Calculated properties

[r²SCAN+U] trigonal Ba3MnNb2O9 (barium manganese niobate) (P-3m1, no. 164): Nb–O nearest-neighbor distance = 1.92 Å, Mn–O nearest-neighbor distance = 2.18 Å, Ba–O nearest-neighbor distance = 2.89 Å
[r²SCAN] monoclinic Sr2Pt(OH)8 (P21/c, no. 14): vibrational free energy at 50 K = 167 meV per atom, vibrational free energy at 100 K = 166 meV per atom, vibrational free energy at 200 K = 158 meV per atom, vibrational free energy at 298 K = 146 meV per atom, vibrational free energy at 600 K = 79 meV per atom, vibrational free energy at 1000 K = -54 meV per atom
[r²SCAN + spin-orbit coupling] rhombohedral Sc2Se3 (scandium(III) selenide) (R-3, no. 148) (remark: The undoped crystal's own electrons and holes change the coefficient by 10 μV/K or more up to 10¹⁸ per cm³ at 900 K, and the second set's often at heavier doping and lower temperature too. Those values hang on the gap, and on giving electrons and holes the same relaxation time. r2SCAN usually makes a gap too narrow. HSE06 gives these bands a gap of 1.68 eV): Seebeck coefficient along a at zero doping and T = 600 K = 406 μV/K, Seebeck coefficient along a at zero doping and T = 900 K = 288 μV/K, thermoelectric power of the undoped crystal parallel to the c axis at 600 K = 599 μV/K, thermoelectric power of the undoped crystal parallel to the c axis at 900 K = 415 μV/K
[r²SCAN+rVV10] Sr4GeP4 (P-43n) (remark: without LO-TO splitting): highest phonon wavenumber at q = 0 (without LO–TO splitting) = 349 1/cm